B3PW91 predicts that neutral P_As in Ga3PAsSb (space group No. 115) (calculated in a cell of 24 atoms) has a calculated widest gap near the Fermi level of 1.250 eV and a calculated gap between filled and empty levels of 1.250 eV.
rVV10 predicts that a free-standing 2D crystal of Zr2VSe6 (space group No. 148) (1-layer-thick film) has a cleavage energy of 0.4 J/m².
r2SCAN gives Y4FeGe8 (space group No. 25) a lattice constant a of 3.949 Å, a lattice constant b of 4.104 Å and a lattice constant c of 16.48 Å.
HSE06 predicts that the (100) Pt2Ni2Cu5Al surface (space group No. 5) (thickness t = 8.4 Å) has a work function of 4.9 eV.
MS0 predicts that a neutral Pb-on-Sn antisite in Pb3SnSe3Te (space group Amm2) (32-atom cell) has a calculated gap between filled and empty levels of 0.000 eV.
HSE06 predicts that a (111)-oriented film of YbTl3 (approx. thickness 8 Å, In instead of the outermost Tl) (remark: 4f levels left out) has a calculated band gap of 0.0 eV.
HSE06+D3(BJ) gives YInSe3 (space group No. 156) a calculated smallest direct gap of 1.467 eV and a hole mass (harmonic mean over directions) of 0.551 m_e.
rMS-RPBEl gives the (110) surface of Hf2NbCN2 (space group I4mm) (9.0 Å film) a work function of 2.5 eV.
PBEsol gives Zn4TeS3 (space group No. 215) a volume of 21 Å³ per atom.
OFR2 gives Co_Ir (8-fold site) in Ir2PtNiAl4 (space group No. 99) (substitution level 1/8) a density of states within about 0.4 eV of the Fermi level of 0.314 states/eV per atom.
HSE06 predicts that Pd_Nb in CuAu-type NbIr (substitution level 1/16) has a substitution energy of 0.0 eV.
PBEsol predicts that Al_Ge in a sheet of germanium monosulfide (substitution level 1/16) has a net spin moment of the cell of 1 μB and a largest spin moment on one atom of 0.170 μB.
OFR2 predicts that neutral V_La in CaLa2Pt2 (space group No. 127) (calculated in a cell of 30 atoms) has a density of states within about 0.4 eV of the Fermi level of 0.741 states/eV per atom.
r2SCAN predicts that NiCu3Al4 (space group No. 65) has a volume of 13 Å³ per atom.
HSE06 predicts that Ni_N in SiN2 (space group No. 205) (substitution level 1/32) (remark: doubtful) has a calculated widest gap near the Fermi level of 2.367 eV.
HSE06 gives S_Cl in CuH3NCl (space group No. 199) (substitution level 1/8) a calculated widest gap near the Fermi level of 2.891 eV, a calculated gap between filled and empty levels of 0.000 eV, a net spin moment of the cell of 1 μB and a largest spin moment on one atom of 0.199 μB.